compound & symmetry & case & functional & remark & result \\
\hline
CsVP2S7 & C2 & - & r2SCAN and HSE06 & - & longitudinal piezoelectric e constant maximised over direction 0.34 C/m²; piezoelectric coefficient d$_{33}$ maximized over crystal orientation 10.3 pC/N; largest shear piezoelectric modulus d 22.1 pC/N; magnitude of d$_h$ 2.7 pC/N; maximum longitudinal piezoelectric voltage coefficient 102 mV m/N; largest squared thickness coupling factor 1.9 % \\
RuLa$_2$Ba$_4$SbO$_{12}$ & C2/m & - & r²SCAN & - & frequency of the highest phonon mode 731 cm^-1; mean vibrational frequency 274 cm^-1; Debye temperature from the mean phonon frequency 525 K; largest gap in the phonon spectrum 66 cm^-1; vibrational zero-point energy 50.9 meV/atom; gravimetric heat capacity at constant volume (298 K) 0.336 kJ/(kg K) \\
Be1 Hg1 Te2 & P-4m2 & - & r2SCAN and r2SCAN+rVV10 & - & n$_o$ 3.069; refractive index n$_c$ (E ∥ c) 3.134 \\
kappa-Al$_2$O$_3$ & - & - & r²SCAN & - & F$_{vib}$(50 K) 92 meV/atom; F$_{vib}$(100 K) 92 meV/atom; F$_{vib}$(200 K) 88 meV/atom; F$_{vib}$(298 K) 79 meV/atom; F$_{vib}$(600 K) 22 meV/atom; F$_{vib}$(1000 K) -107 meV/atom \\
lanthanum bismuth oxide LaBiO$_3$ & R3c & - & r²SCAN & signs depend on the cell's orientation & piezoelectric coefficient e15 -1.00 C/m²; piezoelectric coefficient e22 -1.45 C/m²; piezoelectric coefficient e31 -2.13 C/m²; piezoelectric coefficient e33 -0.29 C/m² \\
LaInSe2 & Amm2 & holes & HSE06 + SOC & - & Seebeck coefficient at 600 K and a carrier concentration of 1e+18 cm⁻³ 131 μV/K; Seebeck coefficient at 600 K and a carrier concentration of 1e+19 cm⁻³ 260 μV/K; Seebeck coefficient at 600 K and a carrier concentration of 1e+20 cm⁻³ 122 μV/K \\
Ba2FeNbO6 & Fm-3m & - & r2SCAN+U & - & mean force-constant self-term for Ba 122 N/m; mean force-constant self-term for Fe 189 N/m; mean force-constant self-term for Nb 419 N/m; mean force-constant self-term for O 160 N/m \\
CoCaP$_2$O$_7$ & P$\bar{1}$ & temp. 300 K & r2SCAN+U & - & percentage ratio of third-order to harmonic forces under classical thermal sampling 13; four-phonon scattering as a percentage of all scattering of heat-carrying phonons 15; tunnelling contribution as a percentage of thermal conductivity 28 \\
Sr(IO$_3$)$_2$·H$_2$O & C2/c & - & r²SCAN & - & strongest IR peak position 3588 cm^-1; band strength A of the most intense IR absorption 1496 km/mol; total infrared intensity 6997 km/mol; highest LO frequency of the IR-active modes 3606 cm^-1 \\
Mo2Se3S & P3m1 & - & r2SCAN+rVV10 & - & average linear coefficient of thermal expansion (CTE) at 1000 K 8.5 ppm/K; average linear coefficient of thermal expansion (CTE) at 1300 K 8.5 ppm/K \\
KLa2TaO6 & C2/m & - & r²SCAN & - & K phonon band center 143 cm^-1; La phonon band center 141 cm^-1; Ta phonon band center 188 cm^-1; O phonon band center 400 cm^-1 \\
indium tin telluride In$_2$SnTe & I$\bar{4}$2d & conduction electrons & r2SCAN + SOC & The undoped crystal's own electrons and holes change the coefficient by 10 μV/K or more up to 10¹⁸ per cm³ at 600 K and up to 10¹⁹ at 900 K, and the second set's often at heavier doping and lower temperature too. Those values hang on the gap, and on giving electrons and holes the same relaxation time. r2SCAN usually makes a gap too narrow. HSE06 gives these bands a gap of 0.19 eV & (PF/τ)_max (300 K) 0.42 ×10¹⁰ W/(m K² s); (PF/τ)_max (600 K) 2.9 ×10¹⁰ W/(m K² s); (PF/τ)_max (900 K) 13 ×10¹⁰ W/(m K² s) \\
bismuth indium telluride Bi$_3$InTe$_6$ & R3m & conduction electrons & HSE06 + SOC & - & Seebeck coefficient at 600 K and a carrier concentration of 1e+18 cm⁻³ -46 μV/K; Seebeck coefficient at 600 K and a carrier concentration of 1e+19 cm⁻³ -81 μV/K; Seebeck coefficient at 600 K and a carrier concentration of 1e+20 cm⁻³ -94 μV/K \\
In$_2$BP$_3$O$_{12}$ & P6$_3$/m & hole transport & HSE06 + SOC & The holes are so heavy that they may hop rather than move in bands, which the calculation assumes & Seebeck coefficient at 600 K and a carrier concentration of 1e+18 cm⁻³ 831 μV/K; Seebeck coefficient at 600 K and a carrier concentration of 1e+19 cm⁻³ 633 μV/K; Seebeck coefficient at 600 K and a carrier concentration of 1e+20 cm⁻³ 435 μV/K; Seebeck coefficient at 600 K and a carrier concentration of 1e+21 cm⁻³ 238 μV/K \\
scandium aluminum oxide Sc$_3$AlO$_6$ & Cmc2$_1$ & temp. 300 K & r²SCAN & - & phonon frequency at which cumulative κ$_{lat}$ reaches 50% of the total 93 cm^-1; phonon frequency at which cumulative κ$_{lat}$ reaches 90% of the total 275 cm^-1 \\
SrBa$_2$B$_6$O$_{12}$ & R$\bar{3}$c & - & HSE & - & ε$_{inf}$ 2.60; refraction index 1.61; Δn 0.123; sub-bandgap reflectance 0.055; optical polarizability 23.1 Å³ per formula unit \\